Computed values

Within r²SCAN, Co at the Σ3 (112)[1-10] symmetric tilt grain boundary in fcc Rh (substituting for Rh 1.4 Å from the boundary plane, one solute atom per 0.71 nm²) (remark: this method missed its lab check) is found to have a segregation energy ΔE_seg from a bulk Rh substitutional site (negative if bound) of -0.12 eV.